Simulation summary

We ran r2SCAN+rVV10 on the reaction SiH4(g) → SiH3* + H* (dissociative adsorption; SiH3 goes to the As atom and H to the Ga atom) at two top atoms that face each other across a trough (bare Ga and bare As) on clean GaAs(110) (1.35 nm² cell) and found that its d_Si-As (new bond, final state) is 2.36 angstrom and its d_H-Ga (new bond, final state) is 1.56 angstrom.